| crystal | system | functional | proportion of Mo 5s character in the vertically ionised molecular orbital [%] | proportion of Mo 4d character in the vertically ionised molecular orbital [%] | proportion of O 2p character in the vertically ionised molecular orbital [%] | fraction of the vertically ionized orbital outside the occupied free-atom shells [%] | RMS radius of the orbital vacated by vertical ionization [Å] |
|---|---|---|---|---|---|---|---|
| gaseous Mo(OH)2 | name: dihydroxomolybdenum | ωB97M-V//ωB97X-D3(BJ) | 46 | 38 | 9 | 7 | 1.6 |